First-principles data

When C at the O position neighboring C at the O position in beta-Ga2O3 (ground-state configuration in each charge state) is calculated with DD-r2SCAN (remark: not checked against measurements), the relaxation volume (charge +2, Fermi level at the valence band top) is 8.7 Å³, the relaxation volume (charge +2, Fermi level at the conduction band bottom) is 23.0 Å³, the slope of the formation energy with tensile biaxial strain in the (001) plane (charge +2, Fermi level at the valence band top) is -49 meV/% and the slope of the formation energy with tensile strain under uniaxial stress along [100] (charge +2, Fermi level at the valence band top) is 60 meV/%. When C at the Si position neighboring F at the O position in alpha-quartz SiO2 (P3_221, No. 154) (ground-state configuration in each charge state) is calculated with r2SCAN meta-GGA (remark: not checked against measurements), the relaxation volume (charge +1, Fermi level at the valence band top) is -16.1 Å³, the relaxation volume (charge +1, Fermi level at the conduction band bottom) is -1.2 Å³, the slope of the formation energy with tensile biaxial strain in the (001) plane (charge +1, Fermi level at the valence band top) is 81 meV/%, the slope of the formation energy with tensile strain under uniaxial stress along [100] (charge +1, Fermi level at the valence band top, minimum over orientations) is 14 meV/% and the slope of the formation energy with tensile strain under uniaxial stress along [100] (charge +1, Fermi level at the valence band top, maximum over orientations) is 72 meV/%. We ran HSE06 hybrid DFT on B at an interstitial site in monoclinic HfO2 (ground-state configuration in each charge state) (remark: not checked against measurements) and found that its relaxation volume (charge +1, Fermi level at the valence band top) is 4.7 Å³, its relaxation volume (charge +1, Fermi level at the conduction band bottom) is 4.7 Å³, its slope of the formation energy with tensile biaxial strain in the (001) plane (charge +1, Fermi level at the valence band top) is -134 meV/% and its slope of the formation energy with tensile strain under uniaxial stress along [100] (charge +1, Fermi level at the valence band top) is -52 meV/%. We ran r2SCAN meta-GGA on a missing Si atom in Pd2Si (P-62m, No. 189) (site with mult. 2, site symm. -6..) (remark: the crystal distorts easily, so it may depend on the cell) and found that its relaxation volume (108-site supercell) is -1.9 Å³. When Zn at the Al position in AlN (ground-state configuration in each charge state) is calculated with DD-r2SCAN (remark: not checked against measurements), the relaxation volume (charge -1, Fermi level at the valence band top) is 4.1 Å³, the relaxation volume (charge -1, Fermi level at the conduction band bottom) is -2.9 Å³, the slope of the formation energy with tensile biaxial strain in the (001) plane (charge -1, Fermi level at the valence band top) is -184 meV/% and the slope of the formation energy with tensile strain under uniaxial stress along [100] (charge -1, Fermi level at the valence band top) is -66 meV/%. We ran HSE06 hybrid DFT on Zn at an interstitial site in Ge (ground-state configuration in each charge state) and found that its relaxation volume (charge +1, Fermi level at the valence band top) is 17.7 Å³, its relaxation volume (charge +1, Fermi level at the conduction band bottom) is 25.8 Å³, its slope of the formation energy with tensile biaxial strain in the (001) plane (charge +1, Fermi level at the valence band top) is -104 meV/% and its slope of the formation energy with tensile strain under uniaxial stress along [110] (charge +1, Fermi level at the valence band top) is -51 meV/%. We ran r2SCAN meta-GGA on interstitial N in alpha-Al2O3 (R-3c) (in its lowest form at each charge) (remark: the same atoms are lower as another defect; a doubtful state; not checked against measurements) and found that its relaxation volume (charge -3, Fermi level at the valence band top) is 18.4 Å³, its relaxation volume (charge -3, Fermi level at the conduction band bottom) is -5.5 Å³, its slope of the formation energy with tensile biaxial strain in the (001) plane (charge -3, Fermi level at the valence band top) is -769 meV/%, its slope of the formation energy with tensile strain under uniaxial stress along [100] (charge -3, Fermi level at the valence band top, minimum over orientations) is -296 meV/% and its slope of the formation energy with tensile strain under uniaxial stress along [100] (charge -3, Fermi level at the valence band top, maximum over orientations) is -241 meV/%. When Ir at the Ga position in InGaZnO4 (P2/m, No. 10) (cation-ordered structure, lowest-energy configuration for each charge state) is calculated with r2SCAN meta-GGA (remark: not checked against measurements), the relaxation volume (charge +1, Fermi level at the valence band top) is 7.2 Å³ and the relaxation volume (charge +1, Fermi level at the conduction band bottom) is 10.4 Å³. We ran r2SCAN meta-GGA on O at an interstitial site in C54 TiSi2 (at the global minimum of its migration energy profile) (remark: a rival form or path lies close; not checked against measurements) and found that its relaxation volume is 8.7 Å³. When a vacancy of O next to a vacancy of O in Si2N2O (Cmc21) (in its lowest form at each charge) is calculated with DD-r2SCAN (remark: not checked against measurements), the relaxation volume (charge -1, Fermi level at the valence band top) is -14.2 Å³ and the relaxation volume (charge -1, Fermi level at the conduction band bottom) is -24.3 Å³. We ran r2SCAN meta-GGA on Mg at the Si position in β-Si3N4 (ground-state configuration in each charge state) (remark: not checked against measurements) and found that its relaxation volume (charge -1, Fermi level at the valence band top) is 9.9 Å³ and its relaxation volume (charge -1, Fermi level at the conduction band bottom) is 7.6 Å³. When a gallium–nitrogen divacancy in GaN (ground-state configuration in each charge state) is calculated with HSE06 hybrid DFT (remark: not checked against measurements), the relaxation volume (charge -2, Fermi level at the valence band top) is -1.8 Å³, the relaxation volume (charge -2, Fermi level at the conduction band bottom) is -14.0 Å³, the slope of the formation energy with tensile biaxial strain in the (001) plane (charge -2, Fermi level at the valence band top) is 104 meV/% and the slope of the formation energy with tensile strain under uniaxial stress along [100] (charge -2, Fermi level at the valence band top) is 35 meV/%.